First-principles data

crystal, system, theory, remark, net Mo growth per cycle (300 °C) [atoms/nm²], net Mo growth per cycle (400 °C) [atoms/nm²]
"thermal atomic layer deposition of molybdenum on Mo(110) from sequential pulses of MoHCp(CO)3, O2 and NH3", "doses: 10 Pa for 2 s then 100 Pa for 10 s then 100 Pa for 10 s, with 5 s purges", a mean-field microkinetic model on r²SCAN+rVV10//rev-vdW-DF2 (worse than guessing on published processes), "this model missed its lab check; the model has no sink for the precursor's carbon, so any that stays limits growth; saturation is unsure, as dense layers rebuild the surface; self-limited growth, with solid MoO2 favoured", 4.6, 4.9